PtPdAgSi [P4mm] by GGA-PBEsol => elastic constant C13 135.8 GPa, elastic constant C33 217.2 GPa, elastic constant C44 56.02 GPa, Drude plasma energy (mean over directions) 5.860 eV, Drude plasma energy (in the basal plane) 5.845 eV, Drude plasma energy (along c) 5.891 eV
CaTiV2O8 [I-4m2] by GGA-PBEsol => elastic constant C13 94.37 GPa, elastic constant C33 338.9 GPa, elastic constant C44 20.07 GPa, Poisson's ratio (Hill average) 0.372, longitudinal speed of sound in a polycrystal 7.316 km/s, transverse speed of sound in a polycrystal 3.303 km/s
Sr3Bi2S4Te2 [R-3m] by HSE06+D3(BJ) => elastic constant C13 32.59 GPa, elastic constant C33 67.26 GPa, elastic constant C44 38.96 GPa, Poisson's ratio (Hill average) 0.239
MnVF6 [R-3] by GGA-PBEsol => elastic constant C13 19.61 GPa, elastic constant C33 77.13 GPa, elastic constant C44 37.63 GPa, largest spin moment on one atom 4.064 μB, Poisson's ratio (Hill average) 0.070, longitudinal speed of sound in a polycrystal 3.953 km/s
Nb2WZn [P4/mmm] by HSE => elastic constant C13 134.3 GPa, elastic constant C33 249.3 GPa, elastic constant C44 84.48 GPa, Poisson's ratio (Hill average) 0.306, longitudinal speed of sound in a polycrystal 5.269 km/s, transverse speed of sound in a polycrystal 2.784 km/s
Lu3Y2GaN6 [P-6m2] by GGA-PBEsol => elastic constant C13 81.94 GPa, elastic constant C33 304.4 GPa, elastic constant C44 103.0 GPa, Poisson's ratio (Hill average) 0.337
BeZn4STe4 [I-4] by GGA-PBEsol => elastic constant C13 44.15 GPa, elastic constant C33 82.07 GPa, elastic constant C44 38.34 GPa, Poisson's ratio (Hill average) 0.282, longitudinal speed of sound in a polycrystal 4.177 km/s, transverse speed of sound in a polycrystal 2.300 km/s
Mg2Ga3AlO8 [R3m] by GGA-PBEsol => elastic constant C13 102.0 GPa, elastic constant C33 316.3 GPa, elastic constant C44 73.32 GPa, Poisson's ratio (Hill average) 0.296, longitudinal speed of sound in a polycrystal 7.781 km/s, transverse speed of sound in a polycrystal 4.188 km/s
ordered AlAs0.25Sb0.75 [P-4m2] by r²SCAN => elastic constant C13 43.81 GPa, elastic constant C33 91.37 GPa, elastic constant C44 43.87 GPa, Poisson's ratio (Hill average) 0.257, Vickers hardness (empirical estimate) 5.254 GPa, longitudinal speed of sound in a polycrystal 5.096 km/s
LaSeF [P63mc] by GGA-PBEsol => elastic constant C13 38.02 GPa, elastic constant C33 123.8 GPa, elastic constant C44 7.24 GPa, Poisson's ratio (Hill average) 0.375
ordered Na1.5Li0.5Te [P-4m2] by GGA-PBEsol => elastic constant C13 14.02 GPa, elastic constant C33 36.62 GPa, elastic constant C44 10.15 GPa, Poisson's ratio (Hill average) 0.285, longitudinal speed of sound in a polycrystal 3.410 km/s, transverse speed of sound in a polycrystal 1.869 km/s
ordered CdS0.2Se0.8 [R3m] by LDA => elastic constant C13 41.33 GPa, elastic constant C33 90.32 GPa, elastic constant C44 14.44 GPa, Poisson's ratio (Hill average) 0.367, longitudinal speed of sound in a polycrystal 3.773 km/s, transverse speed of sound in a polycrystal 1.730 km/s
ZrHfZn [I4mm] by N12 => elastic constant C13 97.83 GPa, elastic constant C33 128.0 GPa, elastic constant C44 82.73 GPa, Poisson's ratio (Hill average) 0.316, longitudinal speed of sound in a polycrystal 4.218 km/s, transverse speed of sound in a polycrystal 2.188 km/s
MgSc2Se [R-3m] by HSE => elastic constant C13 39.54 GPa, elastic constant C33 88.85 GPa, elastic constant C44 39.50 GPa, Poisson's ratio (Hill average) 0.285, longitudinal speed of sound in a polycrystal 5.269 km/s, transverse speed of sound in a polycrystal 2.890 km/s
SrGaAlS4 [P4/nbm] by GGA-PBEsol => elastic constant C13 18.35 GPa, elastic constant C33 115.9 GPa, elastic constant C44 21.47 GPa, Poisson's ratio (Hill average) 0.245, longitudinal speed of sound in a polycrystal 4.665 km/s, transverse speed of sound in a polycrystal 2.712 km/s
WPd2Ag [P4/mmm] by HSE => elastic constant C13 130.8 GPa, elastic constant C33 225.5 GPa, elastic constant C44 85.64 GPa, Poisson's ratio (Hill average) 0.316, longitudinal speed of sound in a polycrystal 4.519 km/s, transverse speed of sound in a polycrystal 2.345 km/s
TiSiC2 [P-4m2] by GGA-PBEsol => elastic constant C13 138.2 GPa, elastic constant C33 300.3 GPa, elastic constant C44 47.15 GPa, Poisson's ratio (Hill average) 0.363, longitudinal speed of sound in a polycrystal 8.627 km/s, transverse speed of sound in a polycrystal 4.005 km/s
Al3PAs2 [P3m1] by GGA-PBEsol => elastic constant C13 39.02 GPa, elastic constant C33 155.6 GPa, elastic constant C44 32.51 GPa, Poisson's ratio (Hill average) 0.278, Vickers hardness (empirical estimate) 6.051 GPa, longitudinal speed of sound in a polycrystal 6.291 km/s
TaRhAu2 [P4/mmm] by GGA-PBEsol => elastic constant C13 212.2 GPa, elastic constant C33 270.5 GPa, elastic constant C44 94.88 GPa, Poisson's ratio (Hill average) 0.393, longitudinal speed of sound in a polycrystal 4.146 km/s, transverse speed of sound in a polycrystal 1.739 km/s
Pd2AuAl [P4/mmm] by SG4 => elastic constant C13 164.6 GPa, elastic constant C33 214.0 GPa, elastic constant C44 86.56 GPa, Poisson's ratio (Hill average) 0.363, longitudinal speed of sound in a polycrystal 4.539 km/s, transverse speed of sound in a polycrystal 2.107 km/s
Zn7S2Te5 [R3m] by GGA-PBEsol => elastic constant C13 32.71 GPa, elastic constant C33 104.7 GPa, elastic constant C44 22.28 GPa, Poisson's ratio (Hill average) 0.300, longitudinal speed of sound in a polycrystal 4.051 km/s, transverse speed of sound in a polycrystal 2.166 km/s
Ba3SSe2 [P-3m1] by GGA-PBEsol => elastic constant C13 31.33 GPa, elastic constant C33 63.85 GPa, elastic constant C44 32.68 GPa, Poisson's ratio (Hill average) 0.263, longitudinal speed of sound in a polycrystal 3.879 km/s, transverse speed of sound in a polycrystal 2.200 km/s
HfGa2Al [I4/mmm] by HSE => elastic constant C13 53.94 GPa, elastic constant C33 208.0 GPa, elastic constant C44 88.51 GPa, Poisson's ratio (Hill average) 0.191, longitudinal speed of sound in a polycrystal 5.132 km/s, transverse speed of sound in a polycrystal 3.172 km/s
SrSnSeO6 [P312] by vdW-DF2 => elastic constant C13 44.92 GPa, elastic constant C33 101.4 GPa, elastic constant C44 39.19 GPa, Poisson's ratio (Hill average) 0.285, longitudinal speed of sound in a polycrystal 5.540 km/s, transverse speed of sound in a polycrystal 3.036 km/s
Mn2CoNi9 [P-3m1] by GGA-PBEsol => elastic constant C13 112.7 GPa, elastic constant C33 413.7 GPa, elastic constant C44 93.68 GPa, largest spin moment on one atom 3.202 μB, Poisson's ratio (Hill average) 0.283, longitudinal speed of sound in a polycrystal 6.261 km/s
Ba2AgSb [R3m] by GGA-PBEsol => elastic constant C13 12.68 GPa, elastic constant C33 28.02 GPa, elastic constant C44 10.38 GPa, Poisson's ratio (Hill average) 0.302, longitudinal speed of sound in a polycrystal 2.494 km/s, transverse speed of sound in a polycrystal 1.328 km/s
NbCuIn2 [P4/mmm] by GGA-PBEsol => elastic constant C13 95.74 GPa, elastic constant C33 201.2 GPa, elastic constant C44 77.13 GPa, Drude plasma energy (mean over directions) 4.284 eV, Drude plasma energy (in the basal plane) 4.220 eV, Drude plasma energy (along c) 4.407 eV
Zn6HgS6Se [R3m] by GGA-PBEsol => elastic constant C13 46.18 GPa, elastic constant C33 136.2 GPa, elastic constant C44 25.84 GPa, Poisson's ratio (Hill average) 0.321, longitudinal speed of sound in a polycrystal 4.737 km/s, transverse speed of sound in a polycrystal 2.433 km/s
Ca2PtSe [R-3m] by GGA-PBEsol => elastic constant C13 43.21 GPa, elastic constant C33 84.11 GPa, elastic constant C44 40.25 GPa, Poisson's ratio (Hill average) 0.286, longitudinal speed of sound in a polycrystal 3.919 km/s, transverse speed of sound in a polycrystal 2.146 km/s
Fe2Co2PtNi [P4/mmm] by HSE => elastic constant C13 152.2 GPa, elastic constant C33 243.1 GPa, elastic constant C44 136.6 GPa, largest spin moment on one atom 3.368 μB, Poisson's ratio (Hill average) 0.285
D022 NbAl3 [I4/mmm] by GGA-PBEsol => elastic constant C13 50.21 GPa, elastic constant C33 285.6 GPa, elastic constant C44 110.3 GPa, Poisson's ratio (Hill average) 0.175, longitudinal speed of sound in a polycrystal 7.814 km/s, transverse speed of sound in a polycrystal 4.904 km/s
Lu2Ga [I4/mmm] by GGA-PBEsol => elastic constant C13 49.33 GPa, elastic constant C33 103.5 GPa, elastic constant C44 62.47 GPa, Drude plasma energy (mean over directions) 3.501 eV, Drude plasma energy (in the basal plane) 3.986 eV, Drude plasma energy (along c) 2.233 eV